At the GGA-PBEsol level, a neutral Al vacancy (site 2 of 2) in ordered Ga0.5Al0.5Sb in R3m, rhombohedral (32-atom supercell, referenced to the pure elements) (remark: doubtful) shows an E_f of 2.1 eV.
According to MACE-MPA-0 (machine-learned potential), GaInPd9Ta in I4/mmm, tetragonal has a bulk elastic modulus of 166 GPa.
At the WC level, Ni2Nb in Fd-3m, cubic shows a D(E) averaged from about 0.4 eV below to about 0.4 eV above E_F of 1.423 states/eV per atom.
At the HISS level, a Co2MoTi3(101) slab in P4/mmm, tetragonal (5.7 Å thick layer) shows a calculated electronic band gap of 0.0 eV.
According to HSE, Ti incorporated on the Sc sublattice (next to 2 C and 1 N) in Sc4CNSe2 in P2/m, monoclinic (1 out of 16) has a D(E) averaged from about 0.4 eV below to about 0.4 eV above E_F of 0.243 states/eV per atom.
According to GGA-PBEsol, H2NiC2N4 in Pnnm, orthorhombic has a maximum site-projected spin moment of 1.472 μ_B.
At the r²SCAN level, a neutral Ti-on-La antisite defect in Rh2Ti2La in I4/mmm, tetragonal (supercell size: 25 atoms) shows an average displacement of first-nearest-neighbor atoms away from the defect site of -0.057 Å and a greatest distance moved by any host atom of 0.081 Å.
According to GGA-PBEsol, an AlAuTi(110) slab in I4mm, tetragonal (10.4 Å thick layer) has a work function Φ of 4.4 eV.
At the r²SCAN level, a Sn2GaIn6(100) slab in C2/m, monoclinic (18.6 Å thick layer) shows a surface formation energy of 0.4 J m⁻².
According to MACE-MPA-0 (machine-learned potential), Ca2AgGaN in P21/m has a ΔE_f of -0.6 eV/atom.
At the r2SCAN+D3(BJ)+SOC level, a neutral Cu interstitial in Ga3Al2P3Sb2 in Cm (30-atom cell, from the pure elements) (remark: doubtful: it includes the strain energy of another functional's geometry) shows an E_f of 2.0 eV.
According to HSE, SnAl4SiTe2 in I-4, tetragonal has a Voigt–Reuss–Hill shear modulus of 29.48 GPa, a Hill Young's modulus E_H of 74.42 GPa, a ΔE_mix vs. I-42d Al2SiTe and I-42d Al2SnTe of 8.134 meV per atom, a VRH Poisson's ratio of 0.262, a speed of sound (longitudinal, polycrystalline) of 4.938 km/s and a v_t (polycrystal) of 2.803 km/s.
According to HSE, As incorporated on the S sublattice (next to 2 Cd and 2 Zn) in Zn2CdS3 in P31m, trigonal (1 out of 18) has a calculated largest E_g near the Fermi energy of 1.470 eV, a net spin magnetisation per cell of 1 μ_B and a maximum site-projected spin moment of 0.314 μ_B.
At the r²SCAN level, a neutral Al-on-Ir antisite defect in Al8Ir2Mo in Immm, orthorhombic (44-atom supercell, referenced to the pure elements) shows an E_f of 4.4 eV.
According to MVS, Ca2OPo in P4/nmm, tetragonal has a calculated electronic band gap of 2.6 eV.
According to HSE12, a (010) film of PtPd4Bi (about 8 Å thick (on the ordered crystal's own axes), with Au for the outermost Pd) has a work function Φ of 4.9 eV.
At the GAM level, In3Sc2Sr in P4/mmm, tetragonal shows a D(E) averaged from about 0.2 eV below to about 0.2 eV above E_F of 0.701 states/eV per atom.
At the r²SCAN level, As incorporated on the Se sublattice (next to 1 Mo and 2 Re) in a sheet of ReMoTaSe6 (1 out of 18) shows a net spin magnetisation per cell of 1 μ_B and a maximum site-projected spin moment of 0.299 μ_B.
At the GGA-PBEsol level, a neutral Ti vacancy (12-fold site) in Ti4N in Pm-3m, cubic (35-site supercell, μ_N at the N-rich limit) shows an E_f of 1.3 eV.
According to HSE, a neutral Bi vacancy in Bi2TmO4Cl in P4/mmm, tetragonal (32-atom supercell, referenced to the pure elements) (remark: doubtful: it includes the strain energy of another functional's geometry) has an E_f of 8.0 eV.
According to GGA-PBEsol, LaRh2B2N in I4/mmm has a second-order elastic constant C33 of 349.2 GPa, a second-order elastic constant C44 of 75.80 GPa, a VRH Poisson's ratio of 0.320, a speed of sound (longitudinal, polycrystalline) of 6.270 km/s, a v_t (polycrystal) of 3.228 km/s and a Debye temperature derived from elastic moduli of 465.8 K.
According to r2SCAN+D3(BJ), Sn substituting for Ga in In3GaTeSe3 in R3m (1 in 4) has a lattice parameter a of 4.076 Å, an average nearest-neighbor distance at the 4-coordinate dopant site of 2.774 Å and a relative variation of the volume per atom of 2.039 %.
According to HSE, Pd2CaSrP2 in Pmm2, orthorhombic has a calculated electronic band gap of 0.0 eV.
According to r2SCAN+SOC, a neutral Zn vacancy (site 1 of 4) in Ca3LaZn8 in P3 (36-atom cell) has a D(E) averaged from about 0.4 eV below to about 0.4 eV above E_F of 0.485 states/eV per atom.
According to rVV10, TlBeSbCl6 in P3, trigonal has a calculated minimum direct band gap of 3.636 eV.
At the GGA-PBEsol level, V3TiC2P2 in P3m1, trigonal shows a bulk elastic modulus of 233 GPa.
According to r2SCAN+SOC, a neutral C vacancy (site 3 of 4) in Zr5Hf2C7 in R-3m, rhombohedral (42-atom supercell, referenced to the pure elements) (remark: doubtful: it includes the strain energy of another functional's geometry) has an E_f of 1.2 eV.
At the DFT-LDA level, a 2D form of Cu2Te in Cmcm, orthorhombic (1L nanosheet) shows a work function Φ of 4.4 eV.
At the SG4 level, a (100) film of SrPd4Si4 (about 8 Å thick (on the ordered crystal's own axes), with Ni for the outermost Pd) shows a D(E) averaged from about 0.2 eV below to about 0.2 eV above E_F of 0.333 states/eV per atom.
According to GGA-PBEsol, a neutral In-on-Cr antisite defect in Cr4InAuS8 in F-43m, cubic (28-atom supercell, referenced to the pure elements) has an E_f of 0.7 eV.
According to GGA-PBEsol, Co3MnHf2 in R-3m, rhombohedral has a calculated electronic band gap of 0.0 eV.
At the MACE-MPA-0 (machine-learned potential) level, In3PtPd2U3 in P-6, hexagonal shows a ΔE_f of -0.3 eV/atom.